Computed values

compound & case & theory & remark & result \\
\hline
O vacancy with added 2 H near the interface of amorphous SiO$_2$ on amorphous InGaZnO$_4$ (model 2) & 2.3 Å into the a-InGaZnO$_4$ from interface 1 & TASK & one site in one model; a metastable level in HSE06; the same calculation in HSE06 missed its lab check & thermodynamic charge-state transition energy (+1/0) measured from the valence band top of amorphous InGaZnO$_4$ 1.30 eV \\
O vacancy with 2 neighboring O replaced by 2 N, near the a-Al$_2$O$_3$/a-InGaZnO$_4$ interface & 6.4 Å into the a-InGaZnO$_4$ from interface 1 & HSE06 & one site in one model; a metastable level; the glass itself may hold the carrier; includes a wider rearrangement of the stack; this method missed its lab check & thermodynamic charge-state transition energy (+2/+1) measured from the valence band top of amorphous InGaZnO$_4$ 2.24 eV \\